DFT results

## Sc8NiAu2 in C2/m
DFT (r2SCAN) results
nearest-neighbour Sc–Ni distance: 2.64 Å
nearest-neighbour Sc–Au distance: 2.70 Å